First-principles data

amorphous GaZnO_x (Ga/Zn = 1/2), Zn atom (bonded to 4 O; 3.75 Å from the defect) at an O vacancy (charge 0; the missing O was bonded to 2 Ga and 1 Zn; nearest metals Zn at 1.5 Å, Ga at 1.9 Å, Ga at 2.4 Å, Zn at 3.2 Å and Zn at 3.4 Å) by HSE06 on r²SCAN geometries (remark: such values missed their lab check; a learned potential made the glass) → nuclear quadrupole coupling constant C_Q of ⁶⁷Zn 32.2 MHz